First-principles data

A neutral vacancy on the sulfur sublattice (site 2 of 2) in Pb$_{3}$Sn$_{3}$S$_{3}$Te$_{2}$Se (space group Cm) (36-site supercell) was studied in GGA-PBEsol, where its mean outward shift of the defect site's first shell of neighbours equals -0.078 Å and its largest shift of a host atom equals 0.270 Å.

A neutral vacancy on the nitrogen sublattice in Li$_{4}$NF (space group I4$_{1}$/a) (24-site supercell) was studied in GGA-PBEsol, where its mean outward shift of the defect site's first shell of neighbours equals 0.160 Å and its largest shift of a host atom equals 0.339 Å.

Neutral zinc on the titanium site in Zn$_{2}$Ti$_{3}$O$_{8}$ (space group R-3m) (26-site supercell) was studied in GGA-PBEsol, where its mean outward shift of the defect site's first shell of neighbours equals 0.077 Å and its largest shift of a host atom equals 0.185 Å.

A neutral vacancy on the copper sublattice in L11 NiCu (space group R-3m) (32-site supercell) was studied in GGA-PBEsol, where its mean outward shift of the defect site's first shell of neighbours equals -0.034 Å and its largest shift of a host atom equals 0.046 Å.

A neutral vacancy on the bismuth sublattice (site 1 of 2) in GeBi$_{2}$Sb$_{2}$Te$_{7}$ (space group P3m1) (48-site supercell) was studied in rVV10, where its mean outward shift of the defect site's first shell of neighbours equals -0.109 Å and its largest shift of a host atom equals 0.378 Å.

A neutral vacancy on the carbon sublattice (3-fold site) in TaSi$_{3}$C$_{2}$Ge$_{2}$ (space group Pm) (32-site supercell) was studied in GGA-PBE, where its mean outward shift of the defect site's first shell of neighbours equals -0.006 Å and its largest shift of a host atom equals 0.194 Å.

A neutral vacancy on the manganese sublattice in Heusler MnNi$_{2}$Si (32-site supercell) was studied in GGA-PBEsol, where its mean outward shift of the defect site's first shell of neighbours equals -0.104 Å and its largest shift of a host atom equals 0.104 Å.

Within GGA-PBE, a neutral vacancy on the fluorine sublattice in CaFCl (space group P6$_{3}$/mmc) (24-site supercell) is found to have a mean outward shift of the defect site's first shell of neighbours of 0.003 Å and a largest shift of a host atom of 0.062 Å.

A neutral vacancy on the gallium sublattice in LuIn$_{2}$GaO$_{6}$ (space group R3) (40-site supercell) was studied in GGA-PBE, where its mean outward shift of the defect site's first shell of neighbours equals 0.261 Å and its largest shift of a host atom equals 0.302 Å.

Within r²SCAN, a neutral As vacancy (site 3 of 5) in In4AlAs5 (space group Cm) (30-atom cell) is found to have a mean outward shift of the defect site's first shell of neighbours of -0.339 Å and a largest shift of a host atom of 0.504 Å.

Within r²SCAN, neutral silver on the indium site in chalcopyrite silver indium selenide (32-site supercell) is found to have a mean outward shift of the defect site's first shell of neighbours of -0.004 Å and a largest shift of a host atom of 0.115 Å.

A neutral vacancy on the platinum sublattice in PtSiS (space group P2$_{1}$3) (24-site supercell) was studied in GGA-PBE, where its mean outward shift of the defect site's first shell of neighbours equals 0.024 Å and its largest shift of a host atom equals 0.076 Å.

Within LDA, a neutral vacancy on the hafnium sublattice in hafnium germanate (space group Cmmm) (24-site supercell) is found to have a mean outward shift of the defect site's first shell of neighbours of 0.192 Å and a largest shift of a host atom of 0.450 Å.

Within GGA-PBEsol, a neutral vacancy on the silicon sublattice in ZrCuSiP (space group P4/nmm) (32-site supercell) is found to have a mean outward shift of the defect site's first shell of neighbours of 0.004 Å and a largest shift of a host atom of 0.049 Å.

A neutral vacancy on the magnesium sublattice in MgCdZn$_{2}$O$_{4}$ (space group P3m1) (32-site supercell) was studied in GGA-PBEsol, where its mean outward shift of the defect site's first shell of neighbours equals 0.202 Å and its largest shift of a host atom equals 0.209 Å.

Within GGA-PBEsol, a neutral Sb vacancy in InGa2P2Sb (space group I-4m2) (30-atom cell) is found to have a mean outward shift of the defect site's first shell of neighbours of -0.488 Å and a largest shift of a host atom of 0.591 Å.

Neutral palladium on the hafnium site (site 2 of 2) in D024 HfPd$_{3}$ (32-site supercell) was studied in r²SCAN, where its mean outward shift of the defect site's first shell of neighbours equals 0.001 Å and its largest shift of a host atom equals 0.046 Å.

Within GGA-PBEsol, a neutral vacancy on the scandium sublattice in rock-salt scandium arsenide (space group Fm-3m) (32-site supercell) is found to have a mean outward shift of the defect site's first shell of neighbours of -0.021 Å and a largest shift of a host atom of 0.026 Å.

Within GGA-PBEsol, a neutral Se-on-S antisite (next to 3 Cd and 1 Zn) in CdZn3S3Se (space group P3m1) (under +3% of biaxial strain in the (0001) plane (on the ordered crystal's own axes), 32-atom cell) is found to have a mean outward shift of the defect site's first shell of neighbours of 0.080 Å and a largest shift of a host atom of 0.090 Å.

Neutral indium on the thallium site (site 2 of 2) in TlInN$_{2}$ (space group P3m1) (32-site supercell) was studied in GGA-PBEsol, where its mean outward shift of the defect site's first shell of neighbours equals -0.072 Å and its largest shift of a host atom equals 0.085 Å.

Neutral bismuth on the arsenic site in InGaAsBi (space group R3m) (28-site supercell) was studied in GGA-PBEsol, where its mean outward shift of the defect site's first shell of neighbours equals 0.198 Å and its largest shift of a host atom equals 0.225 Å.

A neutral vacancy on the silver sublattice in L21 AuAgZn$_{2}$ (32-site supercell) was studied in GGA-PBEsol, where its mean outward shift of the defect site's first shell of neighbours equals -0.137 Å and its largest shift of a host atom equals 0.137 Å.

Within r2SCAN+rVV10, a neutral vacancy on the antimony sublattice (site 3 of 3) in GeBiSb$_{3}$Te$_{7}$ (space group P3m1) (36-site supercell) is found to have a mean outward shift of the defect site's first shell of neighbours of 0.003 Å and a largest shift of a host atom of 0.215 Å.

Neutral selenium on the magnesium site in ordered Mg$_{0.5}$Cd$_{0.5}$Se (space group R3m) (28-site supercell) was studied in r²SCAN, where its mean outward shift of the defect site's first shell of neighbours equals 0.113 Å and its largest shift of a host atom equals 0.177 Å.

A neutral vacancy on the indium sublattice (site 2 of 3) in ordered In$_{1.5}$Ga$_{0.5}$O$_{3}$ (space group R3) (40-site supercell) was studied in GGA-PBE, where its mean outward shift of the defect site's first shell of neighbours equals 0.175 Å and its largest shift of a host atom equals 0.285 Å.

Within r²SCAN, a neutral vacancy on the strontium sublattice in BaSr$_{2}$Ti$_{3}$O$_{9}$ (space group P4/mmm) (30-site supercell) (remark: doubtful: the cell's symmetry or starting geometry may have kept it from a lower structure) is found to have a mean outward shift of the defect site's first shell of neighbours of 0.046 Å and a largest shift of a host atom of 0.100 Å.

Within LDA, neutral tungsten on the molybdenum site in ordered W$_{0.5}$Mo$_{0.5}$B$_{2}$ (space group R3m) (24-site supercell) is found to have a mean outward shift of the defect site's first shell of neighbours of 0.000 Å and a largest shift of a host atom of 0.004 Å.

A neutral vacancy on the ruthenium sublattice in WRuN (space group P4/nmm) (24-site supercell) was studied in r²SCAN, where its mean outward shift of the defect site's first shell of neighbours equals -0.111 Å and its largest shift of a host atom equals 0.665 Å.

Within r²SCAN, a neutral vacancy on the nitrogen sublattice (site 3 of 4) in ordered In$_{0.25}$Sc$_{0.75}$N (space group Pmm2) (32-site supercell) is found to have a mean outward shift of the defect site's first shell of neighbours of -0.030 Å and a largest shift of a host atom of 0.214 Å.

Within GGA-PBE, a neutral vacancy on the oxygen sublattice (next to 6 Mg) in ordered Mg$_{0.75}$Zn$_{0.25}$O (space group R-3m) (32-site supercell) is found to have a mean outward shift of the defect site's first shell of neighbours of 0.015 Å and a largest shift of a host atom of 0.016 Å.

Within GGA-PBEsol, a neutral vacancy on the cobalt sublattice (site 2 of 3) in ScCo$_{6}$InN$_{2}$ (space group P4/mmm) (40-site supercell) is found to have a mean outward shift of the defect site's first shell of neighbours of 0.033 Å and a largest shift of a host atom of 0.101 Å.

Neutral aluminum on the gallium site in ordered Ga$_{0.5}$Al$_{0.5}$P (space group P-4m2) (32-site supercell) was studied in GGA-PBEsol, where its mean outward shift of the defect site's first shell of neighbours equals 0.005 Å and its largest shift of a host atom equals 0.005 Å.